DFT results

Compound & Method & C–C separation in the transition state of the bond undergoing scission [Å] & Absolute value of the transition-state imaginary frequency, frozen slab [cm^-1] & Transition-state net Bader charge of the adsorbate [e] & Zero-point vibrational energy correction to the forward reaction barrier [eV] \\
\hline
CHC(a) → CH(a) + C(a), TiN(100), N/Ti termination & rev-vdW-DF2 & 2.33 & 201 & -0.09 & -0.03 \\